Na3PuSb2Se6 [C2/m, no. 12] / r²SCAN+rVV10 shifted to the HSE06 gap / refractive index along c* at a wavelength of 589 nm 2.87 / n(589 nm) at 20° from the a axis 3.25 / refractive index at 589 nm in a direction 20° from the b axis 3.26